First-principles data

| Crystal | Space group | System | Functional | Result |
|---|---|---|---|---|
| SrCuAsF7 | P21/c | - | r2SCAN+rVV10 | ρ 4.02 g/cc; energy above the lowest-energy combination of other phases 27 meV atom⁻¹; cohesive energy of the solid 4.28 eV atom⁻¹ |
| CoInF7 | P1 | - | r2SCAN+U+rVV10 | enthalpy of formation -2.17 eV atom⁻¹ |
| YLa3O6 | #12 | gap: HSE06, wavelength: 420, thickness: 500 | r2SCAN meta-GGA | calculated Kane energy parameter of the lowest vertical band-to-band transition 0.01 eV |
| SnZnSe2 | #62 | - | r2SCAN+rVV10 | magnetic moment per atom 0.00 Bohr magnetons per atom |
| W2AcAs5 | #4 | nonmagnetic calculation | r2SCAN+rVV10 | average volume per atom 22.1 Å³ per atom |
| TaMgSbO6 | #33 | - | r2SCAN+rVV10 | average volume per atom 11.2 Å³ per atom |
| MgSi3 | #147 | - | r2SCAN meta-GGA | ρ 2.28 g/cc; energy above the lowest-energy combination of other phases 205 meV atom⁻¹; cohesive energy of the solid 3.80 eV atom⁻¹; D(E_F) 0.19 per eV per atom |
| Al8Ga6ZnIrSc16 | #225 | - | DFT (PBEsol) | average volume per atom 18.2 Å³ per atom |
| TaCoZn3N4 | #35 | - | r2SCAN meta-GGA | largest atomic magnetic moment 1.52 Bohr magnetons; J_s 0.00 T; ferromagnetic stabilization energy relative to the lowest competing magnetic order -19 meV per magnetic atom |
| HfOs | Pm-3m | - | r2SCAN+rVV10 | calculated band-gap energy 0.00 eV |
| RuCaSiSe5 | #59 | - | r2SCAN meta-GGA | ρ 4.54 g/cc; energy above the lowest-energy combination of other phases 297 meV atom⁻¹; cohesive energy of the solid 3.89 eV atom⁻¹; D(E_F) 0.29 per eV per atom |
| AgCs3I2 | #164 | - | r2SCAN meta-GGA | ρ 3.70 g/cc; energy above the lowest-energy combination of other phases 64 meV atom⁻¹; cohesive energy of the solid 2.36 eV atom⁻¹; D(E_F) 0.10 per eV per atom |
| Mg3WO6 | R-3 | no spin | r2SCAN meta-GGA | enthalpy of formation -2.77 eV atom⁻¹ |
| Cu5Co3 | #166 | - | r2SCAN meta-GGA | shear modulus of elasticity 69 GPa; Young modulus 184 GPa |
| IrCa3LiO6 | #167 | - | r2SCAN meta-GGA | shear modulus of elasticity 57 GPa; Young modulus 146 GPa |
| Cr2ZnGe | Cmcm | - | r2SCAN meta-GGA | ρ 6.88 g/cc; cohesive energy of the solid 3.11 eV atom⁻¹; D(E_F) 0.206 per eV per atom |
| TaInO | #166 | - | r2SCAN meta-GGA | enthalpy of formation -1.32 eV atom⁻¹ |
| ZrAl4Mg2SiN8 | #6 | - | r2SCAN meta-GGA | average volume per atom 11.0 Å³ per atom |
| MnLuF6 | #139 | - | r2SCAN+U | ρ 4.26 g/cc; energy above the lowest-energy combination of other phases 67 meV atom⁻¹ |
| Co4ThLaB4 | #22 | - | r2SCAN+DMFT at 600 K with a fixed double counting, paramagnetic | DMFT bandgap E_g in the PM phase 0.0 eV; ratio of the DMFT effective mass to the band mass 1.13; Sommerfeld coefficient γ per formula unit from DMFT 11.2 mJ/(mol K²); largest unscreened (instantaneous) local moment along one axis within DMFT 1.39 Bohr magnetons; largest long-time local moment (z component, paramagnetic DMFT) 0.07 Bohr magnetons |
| KLaSi | P-1 | - | r2SCAN meta-GGA | largest atomic magnetic moment 0.16 Bohr magnetons; J_s 0.00 T; magnitude of the spin polarisation of the Fermi-level density of states 1 %; ferromagnetic stabilization energy relative to the lowest competing magnetic order -9 meV per magnetic atom |
| PtSrH3 | #221 | - | r2SCAN meta-GGA | enthalpy of formation -0.62 eV atom⁻¹ |
| Au7Sn2C | Cmce | - | r2SCAN meta-GGA | magnetic moment per atom 0.00 Bohr magnetons per atom |
| Rh3F4 | #148 | - | r2SCAN meta-GGA | ρ 6.60 g/cc; energy above the lowest-energy combination of other phases 381 meV atom⁻¹; cohesive energy of the solid 3.83 eV atom⁻¹ |